* AlBN2, sheet: DFT (PBE) ionization energy 5.25 eV
* Al2S2Se, ultrathin sheet: DFT (PBEsol) ionization energy 4.08 eV
* cadmium diiodide, ultrathin sheet, in-plane ε_xx = ε_yy = +0.8%: MS2 ionization energy 6.61 eV
* As4Se3S3, ultrathin sheet, uniaxially strained by +4% along a shortest lattice vector, transverse dimensions unchanged: DFT (PBEsol) (remark: doubtful) ionization energy 5.50 eV
* strontium bismuth selenide SrBi2Se4, ultrathin sheet: HSE06+D3(BJ) ionization energy 6.59 eV
* bismuth(III) chloride, ultrathin sheet: rSCAN ionization energy 8.02 eV
* tin(II) oxide, ultrathin sheet: DFT (PBE) ionization energy 5.01 eV
* tungsten(IV) sulfide, ultrathin sheet, in-plane ε_xx = ε_yy = -1.5%: DFT (PBE) ionization energy 5.53 eV
* Sn3S2Se4, ultrathin sheet: r2SCAN meta-GGA (remark: doubtful) ionization energy 6.34 eV
* zirconium disulphide, ultrathin sheet: optB88-vdW ionization energy 6.77 eV
* Bi2Se2Te, sheet, -1% biaxial strain in its plane: DFT (PBE) ionization energy 5.89 eV
* hafnium(IV) sulfide, ultrathin sheet: r2SCAN meta-GGA ionization energy 6.73 eV
* TiSnTeSSe2, ultrathin sheet, in-plane ε_xx = ε_yy = +2%: HSE06 hybrid DFT (remark: doubtful: the step to a band edge, which was taken from another method's bands, may not hold here) ionization energy 6.06 eV
* TiPtS3Se, sheet: DFT-LDA (remark: doubtful) ionization energy 6.09 eV
* GeBiSbS4, sheet, +1% biaxial strain in its plane: HSE06@PBE (remark: doubtful) ionization energy 6.05 eV
* GeSSe, ultrathin sheet, uniaxial strain of +2.4% in the sheet plane, transverse to the shortest primitive vector, no Poisson relaxation: r2SCAN meta-GGA (remark: doubtful) ionization energy 6.04 eV
* SnSb2Te4, sheet, +1.5% biaxial strain in its plane: DFT (PBE) ionization energy 5.02 eV
* ScSb3Se3Te3, ultrathin sheet: rVV10 ionization energy 5.25 eV
* Mg2SnSe6Te, ultrathin sheet: r²SCAN+D3(BJ) ionization energy 5.82 eV
* tin platinum selenide SnPtSe4, ultrathin sheet, in-plane ε_xx = ε_yy = -1.2%: DFT (PBE) ionization energy 5.42 eV
* platinum(IV) selenide, ultrathin sheet, uniaxial ΔL/L_0 = +0.5% along the in-plane direction orthogonal to a shortest lattice vector: DFT (PBEsol) ionization energy 5.71 eV
* GeSb2S4, ultrathin sheet: DFT (PBEsol) (remark: doubtful) ionization energy 6.20 eV
* indium gallium sulfide In3GaS4, ultrathin sheet, in the In3GaSe4 lattice: DFT (PBE) ionization energy 6.13 eV
* GeSnS2Se2, ultrathin sheet, in the ZrSnS2Se2 lattice: HSE06 hybrid DFT ionization energy 6.68 eV